LDA on r2SCAN+rVV10 geometries predicts that a free-standing (001) slab of tetragonal (P42/nmc) HfO$_2$ with 5 cation layers (Miller indices referred to a 3.6 × 3.6 × 5.2 Å cell, clean surface) (remark: not checked against measurements; it may have no barrier to the lower form; only metastable) has a surface energy per unit area (mean of both faces) of 1.74 J/m², an energy difference E − E$_m$ (m: bulk monoclinic P21/c phase) of 666.7 meV per cation and a magnitude of the vacuum-level step across the film of 0.01 eV.
r2SCAN+rVV10 predicts that a free-standing (112) slab of tetragonal (P42/nmc) ZrO$_2$ with 3 cation layers (indexed with a = 3.6 Å, b = 3.6 Å, c = 5.2 Å, no adsorbates, symmetry imposed) (remark: not checked against measurements; keeps its phase only while its symmetry is held) has a surface energy per unit area (mean of both faces) of 2.04 J/m², an energy difference E − E$_m$ (m: bulk monoclinic P21/c phase) of 1631.9 meV per cation, an E − E$_{min}$ (E$_{min}$: lowest energy found for this film) of 229 meV per cation and a magnitude of the vacuum-level step across the film of 0.00 eV.
HSE06 on r2SCAN+rVV10 geometries gives a free-standing (112) film of 6 cation layers cut from anatase (I41/amd) TiO2 (with 1 NH3 taken up on each face per 29 Å² cell) (remark: not checked against measurements) a surface energy per unit area (mean of both faces, relative to the crystal and free NH3 at 0 K) of 0.25 J/m² and an E$_{ads}$ per NH$_3$ on the clean slab (negative if exothermic) of -1.133 eV.
LDA on r2SCAN+rVV10 geometries predicts that an unsupported 5-cation-layer Hf$_{0.5}$Zr$_{0.5}$O$_2$ (211) slab cleaved from the antipolar Pbca phase (indices based on a 10.0 × 5.2 × 5.1 Å unit cell, layered Hf/Zr ordering, bare surfaces) (remark: not checked against measurements) has a surface energy per unit area (mean of both faces) of 1.49 J/m², an energy difference E − E$_m$ (m: bulk monoclinic P21/c phase) of 446.2 meV per cation, an energy of the parent bulk crystal relative to the bulk monoclinic (P21/c) phase of 26.8 meV per cation and a magnitude of the vacuum-level step across the film of 0.04 eV.
rev-vdW-DF2 gives the (103) surface of MoSi2 (I4/mmm) (axes: 3.2 × 3.2 × 7.9 Å) (remark: not checked against measurements) a surface energy per unit area of 2.47 J/m².
one-shot HSE06 on r2SCAN+rVV10 orbitals and geometries predicts that a free-standing (001) film of 6 cation layers cut from β (C2/m) Ga2O3 (indexed on a 12.2 × 3.0 × 5.8 Å cell, 2×1 cell, with 2 HF taken up on each face per 37 Å² cell) (remark: not checked against measurements) has a surface energy per unit area (mean of both faces, relative to the crystal and free HF at 0 K) of -0.47 J/m², an energy relative to the bulk β (C2/m) phase and free HF at 0 K of -90.1 meV per cation and an E$_{ads}$ per HF on the clean slab (negative if exothermic) of -2.223 eV.